First-principles data

* Ru (space group P63/mmc), step along [1-210] (that of faces tilted towards (10-10)) on the (10-11) surface, unreconstructed, terrace ending in a close pair of planes, one layer high, from the vicinal (20-21) surface with terraces 8.5 Å wide, lowest-energy edge termination in PBEsol, whose least coordinated atom is Ru with 8 neighbours: RPBE on rescaled PBEsol geometries (remark: such dipoles came out smaller than the few measured ones) step dipole moment per period (positive if it lowers the work function) 0.052 D